Calculated properties

formula & case & method & remark & ¹⁷O NMR quadrupolar coupling parameter C_Q [MHz] & η$_Q$ \\
\hline
amorphous InGaZnO$_4$ with a low mass density of 5.53 g cm⁻³ & O atom (bonded to 1 Ga and 2 Zn at 1.83 to 1.91 Å), defect-free, quenched sample 7 & r2SCAN & such values missed their lab check; a learned potential made the glass & 5.33 & 0.38 \\